Formula; Space group; System; Functional; Remark; Result
At2Mg; P-3m1; -; rev-vdW-DF2; -; "elastic constant C13 6.95 GPa; elastic constant C33 21.80 GPa; elastic constant C44 5.36 GPa; Poisson's ratio (Hill average) 0.267"
Ir3Co; I4/mmm; -2% uniaxial strain along [001]; LDA; -; magnetic moment 0.0 μB/atom
Co2NiSi5Ti; P3m1; -; r2SCAN; -; volume 13 Å³/atom
Co2NbRu4Ti; Pmm2; -; SevenNet-0 (machine-learned potential); -; lowest optical phonon at the zone centre (negative if imaginary) 77.69 cm⁻¹
FeNiPt2; P-1; -; PBEsol+DMFT; -; "largest lasting moment of a d shell in the paramagnet 2.708 μB; largest instantaneous moment of a d shell 2.903 μB"
PtS2Se2W; Cm; -; r²SCAN+D3(BJ); -; mean distance from the W site to its 8 nearest neighbours 2.617 Å
Ge6SSe3Te2; P3m1; biaxial ε∥ = +1%, (0001) plane; PBEsol; -; "energy relative to the unstrained cell 1.388 meV/atom; mean in-plane stress, positive in tension 1.082 GPa"
SnZn3; Pm-3m; -; PBEsol; -; computed band gap 0.0 eV
CaHgKSb; P-43m; keeping the KBaHgSb lattice; r2SCAN; -; computed smallest direct gap 1.320 eV
Ba2Na2O2S4U; P-1; -; HSE06; doubtful; electron effective mass 3.76 m_e
ScBiSe3; P-1; -; r2SCAN; -; electron effective mass 1.15 m_e
CaCdMo2O8; I-4; -; PBEsol; -; electron effective mass 1.11 m_e
MgPb2SnTe4; P2/m; -; MACE-MPA-0 (machine-learned potential); -; volume 33 Å³/atom
B4Cr2Zr; Immm; keeping the TaCr2B4 lattice; r2SCAN; -; "mean distance to the nearest neighbour 1.955 Å; mean distance from the Zr site to its 12 nearest neighbours 2.407 Å"
CdSiAs2; Pmn21; -; r2SCAN; doubtful: it includes the strain energy of another functional's geometry; energy relative to the I-42d order 92.06 meV/atom
HfS3Se5Sn3; P3m1; +2% biaxial (0001) strain at constant perpendicular cell length; HLE17; -; "onset of strong absorption (10 per μm) 1.933 eV; reflectance at 589 nm 32.17 %; refractive index at 589 nm 3.485; extinction coefficient at 589 nm 0.659; refractive index at 193 nm 1.972; extinction coefficient at 193 nm 2.077"
B6GaN8Y; Pmm2; 1 GPa; rev-vdW-DF2; -; density of states within about 0.4 eV of the Fermi level 0.113 states/eV per atom
HfN2Zn; P3m1; -; B3PW91; -; computed band gap 3.8 eV
ordered Rb1.5KLi0.5Sb; R-3m; -; PET-OMAD-S (machine-learned potential); -; volume 38 Å³/atom
Ag7Cd; Fm-3m; -; HSE06; doubtful; "transverse speed of sound in a polycrystal 1.090 km/s; elastic Debye temperature 140.7 K"
Fr2H6Zr; P-3m1; -; PET-MAD-S 1.6+D3(BJ) (machine-learned potential); -; bulk modulus 15 GPa
Br2O2Pb3; C2/m; -; PBEsol; without LO-TO splitting; highest zone-center phonon 366 cm-1
O4Pb3; Pbam; +1% biaxial (001) strain at constant perpendicular cell length; PBEsol; -; computed smallest direct gap 1.565 eV
La2Pt2Pd4B; I4/mmm; +1% biaxial strain in the (001) plane; r2SCAN; -; strain normal to the (001) plane -1.192 %
Ag4Zn2SnSiO8; P1; -1.6% biaxial strain in the (100) plane; AM05; -; computed band gap 0.2 eV
FeNi8Pt2; C2/m; -; PBEsol; -; volume 11 Å³/atom
BiO2; C2/c; +2% biaxial strain in the (001) plane; r2SCAN; -; electron effective mass 0.69 m_e
Ca2Al2Se5; P-3m1; -; PET-MAD-S 1.6+D3(BJ) (machine-learned potential); -; formation energy -1.5 eV/atom
ordered Hf0.5Zr0.5S0.5Te0.5Se; Pm; -2.25% biaxial (100) strain at constant perpendicular cell length; rev-vdW-DF2; -; "density of states within about 0.2 eV of the Fermi level 0.195 states/eV per atom; energy relative to the unstrained cell 10.39 meV/atom; mean in-plane stress, positive in tension -2.769 GPa"
AsB7N3P3; Imm2; +2.4% strain applied along the [001] axis; M06; -; computed band gap 2.3 eV
PtN2; Pa-3; +0.8% biaxial strain in the (001) plane; TASK; -; computed band gap 1.7 eV
Ta2Ag2C; R-3m; -; WC; -; density of states within about 0.2 eV of the Fermi level 0.552 states/eV per atom